DFT results

LAK on r2SCAN geometries run on a-InGaZnO4 at a low density of 5.24 g/cm³, O atom (bonded to 2 Ga and 1 Zn; 2.88 Å from the defect) at interstitial H (charge +1; as a hydroxyl; nearest metals Ga at 2.5 Å, Ga at 2.6 Å, Zn at 2.6 Å, In at 2.7 Å and Ga at 2.9 Å) (remark: such values missed their lab check; a learned potential made the glass) finished: quadrupole coupling C_Q of ¹⁷O = 5.49 MHz